Computed values

Calculations on the band of the bend of OH bonded to Si (mixed with the Si-O stretch of OH bonded to Si; motion of the slab's own bonds; the lower in wavenumber of 2 such; 2 modes per cell) at the reacting site after the step O-SiMe3* + MoO2Cl2 → O-MoO2Cl* + SiMe3Cl (earlier: SiMe3(NMe2) binds at O-H and loses NMe2 as HNMe2) on α-cristobalite SiO2(101) with 4.9 single silanols per nm² (1.6 nm² cell) with r2SCAN+rVV10 (remark: such values missed their lab check in r2SCAN+rVV10; the product may have lower forms; less sure, as it couples to atoms that were held) yield an intensity-weighted average harmonic wavenumber of 863 cm⁻¹.